{"compound": "H + Si₂H₆ → H₂ + SiH₃SiH₂ (abstraction, gas phase)", "method": "ωB97M-V//ωB97X-D3(BJ)", "enthalpy of reaction at 298 K [kJ mol⁻¹]": -56.7, "ΔGr at 1 bar and 100 °C [kJ mol⁻¹]": -69.2, "ΔGr at 1 bar and 200 °C [kJ mol⁻¹]": -72.7, "ΔGr at 1 bar and 300 °C [kJ mol⁻¹]": -76.1, "ΔGr at 1 bar and 400 °C [kJ mol⁻¹]": -79.5}
{"compound": "the gas-phase reaction Ti(vinyl)Cl3 → TiHCl3 + C2H2", "method": "ωB97M-V//PBE0-D3(BJ)", "remark": "not checked against measurements", "reaction enthalpy at 298 K [kJ mol⁻¹]": 186.4, "Gibbs energy change on reaction at 298 K and 1 bar [kJ mol⁻¹]": 147, "Gibbs energy change on reaction at 500 K and 1 bar [kJ mol⁻¹]": 118, "Gibbs energy change on reaction at 700 K and 1 bar [kJ mol⁻¹]": 89}
{"compound": "gas-phase reaction TiH(NMe2)3 → Ti(NMe2)2 + HNMe2", "method": "CCSD(T)//PBE0-D3(BJ)", "remark": "not checked against measurements", "reaction enthalpy at 298 K [kJ mol⁻¹]": 275.6}
{"compound": "gas-phase reaction Al(dmap)(CH3)2 → Al(CH3NCH2CH(CH3)O)(CH3)2 + CH3", "system": "dmap: 1-dimethylamino-2-propoxide", "method": "RPBE//PBE0-D3(BJ)", "remark": "not checked against measurements", "reaction enthalpy at 298 K [kJ mol⁻¹]": 246.2}
{"compound": "gas-phase reaction H2O + Si(OCH3)(OSiH3)3 → Si(OH)(OSiH3)3 + CH3OH", "system": "second reactant: a molecular model of a methoxy group; surface modeled: silica", "method": "PBE0-D3(BJ)//ωB97X-D3(BJ)", "remark": "not checked against measurements", "enthalpy of reaction at 298 K [kJ mol⁻¹]": 4.8}
{"compound": "gas-phase reaction SiF(CH3)3 → SiF(CH2)(CH3)2 + H", "method": "CCSD(T)//PBE0-D3(BJ)", "remark": "not checked against measurements", "reaction enthalpy at 298 K [kJ mol⁻¹]": 424.4}
{"compound": "the gas-phase insertion CoCl2 + SiH2 → Co(SiH2Cl)Cl", "method": "ωB97M-V//ωB97X-D3(BJ)", "remark": "this method missed its lab check on transition metals' reaction enthalpies; the bond is only partly broken in the product", "enthalpy of reaction at 298 K [kJ mol⁻¹]": -169.2, "ΔGr at 1 bar and 100 °C [kJ mol⁻¹]": -120.1, "ΔGr at 1 bar and 200 °C [kJ mol⁻¹]": -106.8, "ΔGr at 1 bar and 300 °C [kJ mol⁻¹]": -93.7, "ΔGr at 1 bar and 400 °C [kJ mol⁻¹]": -80.6}
{"compound": "gas-phase ligand exchange Ru(C2H5)Cp(CO)2 + Si2H6 → RuHCp(CO)2 + CH3CH2SiH2SiH3", "method": "ωB97M-V//ωB97X-D3(BJ)", "remark": "not checked against measurements", "enthalpy of reaction at 298 K [kJ mol⁻¹]": -63.2, "ΔGr at 1 bar and 100 °C [kJ mol⁻¹]": -72.6, "ΔGr at 1 bar and 200 °C [kJ mol⁻¹]": -74.9, "ΔGr at 1 bar and 300 °C [kJ mol⁻¹]": -77.1, "ΔGr at 1 bar and 400 °C [kJ mol⁻¹]": -79.3}
{"compound": "gas-phase reaction AlH2(NEtMe) → AlH2(NHMe) + C2H4", "method": "ωB97M(2)//PBE0-D3(BJ)", "remark": "not checked against measurements", "reaction enthalpy at 298 K [kJ mol⁻¹]": 78.0}
{"compound": "gas-phase reaction Ti(NEt2)4 → Ti(NHEt)(NEt2)3 + C2H4", "method": "ωB97M(2)//PBE0-D3(BJ)", "remark": "not checked against measurements", "reaction enthalpy at 298 K [kJ mol⁻¹]": 72.6}
{"compound": "gas-phase reaction InMe3 + H2O → InMe2(OH) + CH4", "method": "CCSD(T)//PBE0-D3(BJ)", "remark": "not checked against measurements", "reaction enthalpy at 298 K [kJ mol⁻¹]": -69.5}
{"compound": "the gas-phase reaction Sc(OtBu)3 → Sc(OH)(OtBu)2 + Me2C=CH2", "method": "CCSD(T)//PBE0-D3(BJ)", "remark": "not checked against measurements", "reaction enthalpy at 298 K [kJ mol⁻¹]": 69.9}
{"compound": "gas-phase reaction SnCl3(NEtMe) → SnCl3(NHMe) + C2H4", "method": "PBE0-D3(BJ)", "remark": "not checked against measurements", "reaction enthalpy at 298 K [kJ mol⁻¹]": 95.9, "entropy change of the reaction at 298 K and 1 bar [J/(mol K)]": 174}
{"compound": "gas-phase conversion of SiCl(CH₃)₃ to SiCl(CH₃)₂(OCH₃) via protonolysis by CH₃OH with release of CH₄", "method": "ωB97M-V//ωB97X-D3(BJ)", "enthalpy of reaction at 298 K [kJ mol⁻¹]": -111.9, "ΔGr at 1 bar and 100 °C [kJ mol⁻¹]": -107.4, "ΔGr at 1 bar and 200 °C [kJ mol⁻¹]": -105.6, "ΔGr at 1 bar and 300 °C [kJ mol⁻¹]": -103.6, "ΔGr at 1 bar and 400 °C [kJ mol⁻¹]": -101.5}
{"compound": "vapor-phase conversion of RhCl(CO) into RhH(SiH₃)Cl(CO) via SiH₄ oxidative addition", "method": "ωB97M-V//ωB97X-D3(BJ)", "remark": "this method missed its lab check on transition metals' reaction enthalpies", "enthalpy of reaction at 298 K [kJ mol⁻¹]": -156.8, "ΔGr at 1 bar and 100 °C [kJ mol⁻¹]": -108.0, "ΔGr at 1 bar and 200 °C [kJ mol⁻¹]": -95.0, "ΔGr at 1 bar and 300 °C [kJ mol⁻¹]": -82.2, "ΔGr at 1 bar and 400 °C [kJ mol⁻¹]": -69.6}
{"compound": "gas-phase conversion of Al(CH₃)₃ to Al(HCOO)(CH₃)₂ via protonolysis by HCOOH with release of CH₄", "method": "PW6B95-D3(BJ)//ωB97X-D3(BJ)", "enthalpy of reaction at 298 K [kJ mol⁻¹]": -217.3}
{"compound": "gas-phase reaction Zn(OiPr)2 → Zn(OH)(OiPr) + propene", "method": "ωB97M-V//PBE0-D3(BJ)", "remark": "not checked against measurements", "reaction enthalpy at 298 K [kJ mol⁻¹]": 57.0, "Gibbs energy change on reaction at 298 K and 1 bar [kJ mol⁻¹]": 0.0, "Gibbs energy change on reaction at 500 K and 1 bar [kJ mol⁻¹]": -41, "Gibbs energy change on reaction at 700 K and 1 bar [kJ mol⁻¹]": -82}
{"compound": "gas-phase reaction Zr(iBu)(NMe2)3 → ZrH(NMe2)3 + Me2C=CH2", "method": "ωB97M-V//PBE0-D3(BJ)", "remark": "not checked against measurements", "reaction enthalpy at 298 K [kJ mol⁻¹]": 98.1, "Gibbs energy change on reaction at 298 K and 1 bar [kJ mol⁻¹]": 48, "Gibbs energy change on reaction at 500 K and 1 bar [kJ mol⁻¹]": 10, "Gibbs energy change on reaction at 700 K and 1 bar [kJ mol⁻¹]": -27}
{"compound": "gas-phase reaction In(nBu)Cl2 → InHCl2 + C4H8", "system": "C4H8: 1-butene", "method": "CCSD(T)//PBE0-D3(BJ)", "remark": "not checked against measurements", "reaction enthalpy at 298 K [kJ mol⁻¹]": 112.1}
{"compound": "the gas-phase reaction Al(CH3)3 + cyclo[NHSiH2NHSiH2] → Al(NHSiH2NHSiH2CH3)(CH3)2", "system": "second reactant: a molecular model of a silazane ring of two Si; surface modeled: silicon nitride", "method": "PW6B95-D3(BJ)//ωB97X-D3(BJ)", "remark": "not checked against measurements; the new group bends back onto the metal, which a surface may not allow; a structure keeps a stray imaginary mode", "enthalpy of reaction at 298 K [kJ mol⁻¹]": -161.6}
{"compound": "gas-phase reaction Ti(CH3CH(CH3)O)4 → Ti(CH3CH(CH3)O)3(CH3CHO) + CH3", "method": "ωB97M-V//PBE0-D3(BJ)", "remark": "not checked against measurements", "reaction enthalpy at 298 K [kJ mol⁻¹]": 354.2}
{"compound": "gas-phase reaction SnMe3(nBu) → SnHMe3 + C4H8", "system": "C4H8: 1-butene", "method": "CCSD(T)//PBE0-D3(BJ)", "remark": "not checked against measurements", "reaction enthalpy at 298 K [kJ mol⁻¹]": 100.4}
{"compound": "gas-phase reaction TaCp(CO)4 → Ta(CO)4 + Cp", "method": "r²SCAN+rVV10//PBE0-D3(BJ)", "remark": "not checked against measurements", "reaction enthalpy at 298 K [kJ mol⁻¹]": 492.7}
{"compound": "the gas-phase reaction Ru(cyclo[CHCHCHCHN])(EtCp) + SiH(NH2)3 → RuH(cyclo[CHCHCHCHN]) + Si(NH2)3(cyclo[C(CH2CH3)CHCHCHCH])", "system": "second reactant: a molecular model of a hydride on nitride; surface modeled: silicon nitride", "method": "PBE0-D3(BJ)//ωB97X-D3(BJ)", "remark": "not checked against measurements", "enthalpy of reaction at 298 K [kJ mol⁻¹]": 346.7}
{"compound": "the gas-phase abstraction SiHCl3 + OH → SiCl3 + H2O", "method": "CCSD(T)//ωB97X-D3(BJ)", "enthalpy of reaction at 298 K [kJ mol⁻¹]": -105.9}
{"compound": "the gas-phase reaction AlH(N(CH3)2)2 → AlH(N(CH3)2)(CH3N) + CH3", "method": "CCSD(T)//PBE0-D3(BJ)", "remark": "not checked against measurements", "reaction enthalpy at 298 K [kJ mol⁻¹]": 362.1}
{"compound": "gas-phase reaction SiEt4 → SiHEt3 + C2H4", "method": "CCSD(T)//PBE0-D3(BJ)", "remark": "not checked against measurements", "reaction enthalpy at 298 K [kJ mol⁻¹]": 125.2}
{"compound": "metathesis reaction SiBr₄ + Zn(C₂H₅)₂ → SiBr₃CH₂CH₃ + Zn(C₂H₅)Br in the gas phase", "method": "PBE0-D3(BJ)//ωB97X-D3(BJ)", "remark": "not checked against measurements", "enthalpy of reaction at 298 K [kJ mol⁻¹]": -126.4}
{"compound": "gas-phase reaction P(OtBu)3 → P(OH)(OtBu)2 + Me2C=CH2", "method": "ωB97M(2)//PBE0-D3(BJ)", "remark": "not checked against measurements", "reaction enthalpy at 298 K [kJ mol⁻¹]": 60.5}
{"compound": "gas-phase reaction Mo(Me-amd)3 + NH3 → Mo(NH2)(Me-amd)2 + HMe-amd", "system": "Me-amd: N,N'-dimethylacetamidinato", "method": "ωB97M-V//PBE0-D3(BJ)", "remark": "not checked against measurements; a ground state's spin is unsure", "reaction enthalpy at 298 K [kJ mol⁻¹]": 102.6, "Gibbs energy change on reaction at 298 K and 1 bar [kJ mol⁻¹]": 92, "Gibbs energy change on reaction at 500 K and 1 bar [kJ mol⁻¹]": 81, "Gibbs energy change on reaction at 700 K and 1 bar [kJ mol⁻¹]": 69}
{"compound": "gas-phase reaction CH3 → CH2 + H", "method": "ωB97M-V//PBE0-D3(BJ)", "reaction enthalpy at 298 K [kJ mol⁻¹]": 462.4}
{"compound": "gas-phase reaction Al(dmap)(CH3)2 → Al(CH3N(CH3)CH2CH(CH2)O)(CH3) + CH4", "system": "dmap: 1-dimethylamino-2-propoxide", "method": "CCSD(T)//PBE0-D3(BJ)", "remark": "not checked against measurements", "reaction enthalpy at 298 K [kJ mol⁻¹]": 115.6}